## NbB3 in C2/c, No. 15
r2SCAN results
small-sphere absorption in water over the 400–700 nm range: 16 μm²/μm³
small-sphere absorption in water over the 700–1350 nm range: 4.6 μm²/μm³

## Rb2Ce2Fe4O9 in Cmmm
HSE06 results
computed lowest direct bandgap: 1.32 eV